Calculated properties

## gaseous SnMe3(GeH3), name: (germyl)trimethyltin
binary-encounter-Bethe (BEB) theory on Hartree-Fock orbitals with an ωB97M-V threshold results
remark: this method missed its lab check
peak total electron-impact ionization cross section: 17.6 Å²

## gaseous SiH4, name: silane
binary-encounter-Bethe (BEB) theory on G0W0 levels//ωB97X-D3(BJ) results
remark: this method missed its lab check
peak total electron-impact ionization cross section: 5.05 Å²